Computed values

DFT (r2SCAN) run on rhombohedral CaLa3C6 (R3c, rhombohedral) finished: volume = 17.0 Å³ per atom
r2SCAN+D4 run on trigonal ordered Ge2.5Si3.5As (P3m1, trigonal) finished: volume = 21.7 Å³ per atom
rev-vdW-DF2 run on hexagonal PF3 (P6_3mc, hexagonal) finished: volume = 18.1 Å³ per atom
r2SCANh run on Mg3ZnSi3As6Te (R3) finished: volume = 23.9 Å³ per atom
DFT (r2SCAN) run on monoclinic Ti5O8 (Cm, monoclinic) finished: volume = 10.6 Å³ per atom
DFT (r2SCAN) run on rhombohedral BeBON (R3m, rhombohedral) finished: volume = 6.3 Å³ per atom
DFT (r2SCAN) run on monoclinic AgPtRhO4 (P2/m, monoclinic) finished: volume = 14.6 Å³ per atom
r2SCAN+rVV10 run on triclinic ordered Mg0.5Hg0.125Cd0.25Zn0.125Sb2 (P1, triclinic) finished: volume = 34.5 Å³ per atom